According to HSE06, an O vacancy holding one H in amorphous In-Ga oxide (In:Ga = 1:2) (mean over 4 sites with 3 Ga around the site) (remark: a learned potential made the glass; not checked against measurements) has a lowest single-hop barrier (charge +1, H moves among the metals) of 1.96 eV.

At the HSE06 level, the V_O+H complex in a-InZnO with In:Zn = 5:1 (mean over 3 sites with 3×In + 1×Zn around each) (remark: a learned potential made the glass; not checked against measurements; in r2SCAN it would probably ionise first at some sites) shows a lowest single-hop barrier (charge +1, from H on metal to a hydroxyl) of 1.04 eV.

At the DD-PBE0 level, oxygen vacancy (V_O) in a-In2O3 (avg. over sites) (remark: a learned potential made the glass; not checked against measurements) shows a lowest single-hop barrier (charge +2, the vacancy moves) of 0.61 eV.

According to HSE06, a-Ga-Zn-O (Ga:Zn = 1:2) containing an H_i defect (mean over 3 sites with 2 Zn around the hydroxyl's O) (remark: a learned potential made the glass; not checked against measurements) has a lowest single-hop barrier (charge +1, the proton moves to another O) of 0.78 eV.

At the HSE06 (relaxed in HSE06) level, interstitial H in amorphous In-Ga-Zn oxide (In:Ga:Zn = 2:1:1) (mean over sites) (remark: a learned potential made the glass; not checked against measurements) shows a lowest single-hop barrier (charge +1, the proton moves to another O) of 0.73 eV.

At the HSE06 (relaxed in HSE06) level, an O vacancy holding two H in amorphous In-Ga-Zn oxide (In:Ga:Zn = 10:1:1) (mean over sites) (remark: a learned potential made the glass; not checked against measurements; in r2SCAN it would probably ionise first at some sites) shows a lowest single-hop barrier (charge 0, H moves among the metals) of 0.97 eV.

According to r2SCAN, interstitial H in non-crystalline Ga2O3 (avg. over sites) (remark: a learned potential made the glass; not checked against measurements) has a lowest single-hop barrier (charge +1, the proton moves to another O) of 0.67 eV and a lowest single-hop barrier (charge -1, from H on metal to a hydroxyl) of 1.33 eV.

At the HSE06 level, V_O in a-Ga-Zn-O (Ga:Zn = 2:1) (avg. over sites) (remark: a learned potential made the glass; not checked against measurements; in r2SCAN it would probably ionise first at most sites; a larger cell would probably lower r2SCAN's barrier at some sites) shows a lowest single-hop barrier (charge 0, the vacancy moves) of 1.84 eV.

At the r2SCAN level, H_i in a melt-quenched a-InGaZnO4 model, dT/dt = -3 K/ps during the quench (avg. over sites) (remark: a learned potential made the glass; not checked against measurements) shows a lowest single-hop barrier (charge +1, the proton moves to another O) of 0.65 eV.

According to HSE06, interstitial H in amorphous In-Ga-Zn-O with an In:Ga:Zn atomic ratio of 3:2:1 (mean over 4 sites with 2 In around the hydroxyl's O) (remark: a learned potential made the glass; not checked against measurements) has a lowest single-hop barrier (charge +1, the proton moves to another O) of 0.49 eV.

At the HSE06 level, interstitial H in amorphous In-Ga-Zn-O with an In:Ga:Zn atomic ratio of 1:1:4 (average over 4 sites with 1 Ga and 2 Zn in the first cation shell of the hydroxyl O) (remark: a learned potential made the glass; not checked against measurements) shows a lowest single-hop barrier (charge +1, the proton moves to another O) of 0.72 eV.

According to r2SCAN, interstitial H in amorphous In-Ga-Zn oxide (In:Ga:Zn = 5:1:3) (mean over sites) (remark: a learned potential made the glass; not checked against measurements) has a lowest single-hop barrier (charge +1, the proton moves to another O) of 0.71 eV.

According to HISS, interstitial H in amorphous In-Ga-Zn-O with an In:Ga:Zn atomic ratio of 1:2:1 (avg. over sites) (remark: a learned potential made the glass; not checked against measurements; only 14 of 32 sites gave a value; in r2SCAN it would probably ionise first at some sites; a larger cell would probably lower r2SCAN's barrier at some sites) has a lowest single-hop barrier (charge -1, from H on metal to a hydroxyl) of 1.38 eV.

At the DD-PBE0 level, an interstitial H2 molecule in amorphous In-Zn oxide (In:Zn = 1:1) (mean over sites beside voids) (remark: a learned potential made the glass; not checked against measurements) shows a lowest single-hop barrier (charge 0, from H2 to one H on metal and a hydroxyl) of 0.42 eV and a lowest single-hop barrier (charge 0, H2 moves to another place) of 1.09 eV.

According to HSE06, a-Ga-Zn-O (Ga:Zn = 1:5) containing an H_i defect (average over 3 sites with 1 Zn around the site) (remark: a learned potential made the glass; not checked against measurements) has a lowest single-hop barrier (charge -1, H moves among the metals) of 0.64 eV.

At the HISS level, interstitial H in amorphous In-Ga-Zn oxide (In:Ga:Zn = 3:1:1) (mean over sites) (remark: a learned potential made the glass; not checked against measurements) shows a lowest single-hop barrier (charge +1, the proton moves to another O) of 0.69 eV.

According to HISS, an O vacancy holding two H in amorphous In-Zn oxide (In:Zn = 2:1) (mean over sites) (remark: a learned potential made the glass; not checked against measurements; in r2SCAN it would probably ionise first at some sites) has a lowest single-hop barrier (charge 0, H moves among the metals) of 1.02 eV.

At the HSE06 level, interstitial H in amorphous In-Ga-Zn-O with an In:Ga:Zn atomic ratio of 2:2:1 (avg. over sites) (remark: a learned potential made the glass; not checked against measurements; only 11 of 32 sites gave a value; in r2SCAN it would probably ionise first at some sites; a larger cell would probably lower r2SCAN's barrier at most sites) shows a lowest single-hop barrier (charge -1, from H on metal to a hydroxyl) of 1.21 eV.

At the HSE06 level, V_O in amorphous In-Ga-Zn-O (In:Ga:Zn = 1:1:2 at. ratio) (site-averaged, N = 5, O-site neighbors: 1 In, 1 Ga, 2 Zn) (remark: a learned potential made the glass; not checked against measurements) shows a lowest single-hop barrier (charge +2, the vacancy moves) of 0.71 eV.

According to HSE06, V_O in amorphous In-Ga-Zn-O (In:Ga:Zn = 5:1:6 at. ratio) (avg. over sites) (remark: a learned potential made the glass; not checked against measurements) has a lowest single-hop barrier (charge +2, the vacancy moves) of 0.53 eV.

At the HSE06 level, the V_O+H complex in a-GaZnO with Ga:Zn = 1:1 (avg. over sites) (remark: a learned potential made the glass; not checked against measurements) shows a lowest single-hop barrier (charge +1, from H on metal to a hydroxyl) of 1.46 eV and a lowest single-hop barrier (charge +1, H moves among the metals) of 1.92 eV.

According to r2SCAN, hydrogen-occupied oxygen vacancy (one H) in a-In-Ga-Zn-O, metal atomic ratio In:Ga:Zn = 2:1:2 (avg. over sites) (remark: a learned potential made the glass; not checked against measurements; in r2SCAN it would probably ionise first at some sites) has a lowest single-hop barrier (charge +1, from H on metal to a hydroxyl) of 1.23 eV.

At the HSE06 level, a-In-Ga-O (In:Ga = 2:1) containing an H_i defect (average over 5 sites with 2 In around the site) (remark: a learned potential made the glass; not checked against measurements; in r2SCAN it would probably ionise first at some sites; a larger cell would probably lower r2SCAN's barrier at most sites) shows a lowest single-hop barrier (charge -1, from H on metal to a hydroxyl) of 1.24 eV.

At the r2SCAN level, V_O in amorphous In-Ga-Zn-O (In:Ga:Zn = 2:1:3 at. ratio) (avg. over sites) (remark: a learned potential made the glass; not checked against measurements) shows a lowest single-hop barrier (charge +2, the vacancy moves) of 0.51 eV.

According to HSE06, interstitial H in amorphous In-Ga-Zn-O with an In:Ga:Zn atomic ratio of 1:4:1 (average over 5 sites with 1 Ga around the site) (remark: a learned potential made the glass; not checked against measurements; in r2SCAN it would probably ionise first at some sites) has a lowest single-hop barrier (charge -1, H moves among the metals) of 0.98 eV.

At the HSE06 level, V_O in amorphous In-Ga-Zn-O (In:Ga:Zn = 2:3:1 at. ratio) (avg. over sites) (remark: a learned potential made the glass; not checked against measurements) shows a lowest single-hop barrier (charge +2, the vacancy moves) of 0.65 eV.

At the r2SCAN level, (H2)_i in a-InZnO (In:Zn = 1:3) (averaged over void-adjacent sites) (remark: a learned potential made the glass; not checked against measurements) shows a lowest single-hop barrier (charge 0, from H2 to one H on metal and a hydroxyl) of 0.39 eV and a lowest single-hop barrier (charge 0, H2 moves to another place) of 0.90 eV.

According to HSE06 (relaxed in HSE06), interstitial molecular H2 in amorphous In-Ga-Zn-O with In:Ga:Zn of 4:2:3 (averaged over void-adjacent sites) (remark: a learned potential made the glass; not checked against measurements) has a lowest single-hop barrier (charge 0, from H2 to one H on metal and a hydroxyl) of 0.45 eV and a lowest single-hop barrier (charge 0, H2 moves to another place) of 1.46 eV.

At the DD-PBE0 level, V_O in a-In-Ga-O (In:Ga = 1:1) (avg. over sites) (remark: a learned potential made the glass; not checked against measurements; in r2SCAN it would probably ionise first at most sites; a larger cell would probably lower r2SCAN's barrier at most sites) shows a lowest single-hop barrier (charge 0, the vacancy moves) of 1.87 eV.

At the HSE06 level, V_O in amorphous In-Ga-Zn-O (In:Ga:Zn = 4:1:1 at. ratio) (avg. over sites) (remark: a learned potential made the glass; not checked against measurements) shows a lowest single-hop barrier (charge +2, the vacancy moves) of 0.58 eV.

At the HSE06 level, interstitial H in amorphous In-Ga-Zn-O with an In:Ga:Zn atomic ratio of 1:3:2 (average over 3 sites with 1 Ga and 2 Zn in the first cation shell of the hydroxyl O) (remark: a learned potential made the glass; not checked against measurements) shows a lowest single-hop barrier (charge +1, the proton moves to another O) of 0.73 eV.